Calculated properties

Compound & Symmetry & System & Functional & Result \\
\hline
Mg$_6$SeTe$_5$ & R3 & (10$\bar{1}$0) in-plane biaxial strain of +2% & r2SCAN & lowest ω$_{opt}$(Γ) (< 0 if imaginary) 44.20 cm^-1 \\
LN-type zinc metatitanate & - & -4.5% strain applied along the [0001] axis & r2SCAN & lowest ω$_{opt}$(Γ) (< 0 if imaginary) 128.0 cm^-1; ε$_∞$ (isotropic average) 5.689; n$_∞$ (orientational average) 2.385; birefringence Δn (n$_e$ − n$_o$) -0.177 \\
Cu$_4$AlGaS$_6$ & Cm & (001) in-plane biaxial strain of +2.4% & PBEsol & lowest ω$_{opt}$(Γ) (< 0 if imaginary) 67.82 cm^-1 \\
NbCoSi & F-43m & - & PET-OMat-S (machine-learned potential) & lowest ω$_{opt}$(Γ) (< 0 if imaginary) 275.9 cm^-1; mean κ$_{lat}$ (T = 300 K) 30.42 W/m·K; mean phonon thermal conductivity κ$_{ph}$ at 300 K, excluding phonon-isotope scattering 30.60 W/m·K \\
Ti$_8$Mo$_2$NiPd & I4/mmm & - & EAM (force field) & lowest ω$_{opt}$(Γ) (< 0 if imaginary) 71.51 cm^-1 \\
Ba$_2$CaRuS$_6$ & I4/m & - & SevenNet-l3i5 (machine-learned potential) & lowest ω$_{opt}$(Γ) (< 0 if imaginary) -91.14 cm^-1 \\
Zn$_2$STe & P3m1 & +1% strain applied along the [11$\bar{2}$0] axis & MACE-MPA-0 (machine-learned potential) & lowest ω$_{opt}$(Γ) (< 0 if imaginary) 30.03 cm^-1 \\
SrCrO4 & I41/amd & - & r2SCAN & lowest ω$_{opt}$(Γ) (< 0 if imaginary) 55.87 cm^-1; mean κ$_{lat}$ (T = 300 K) 4.391 W/m·K; lattice thermal conductivity perpendicular to the c axis at 300 K 3.498 W/m·K; κ$_L$,c(300 K) 6.178 W/m·K; mean phonon thermal conductivity κ$_{ph}$ at 300 K, excluding phonon-isotope scattering 4.399 W/m·K \\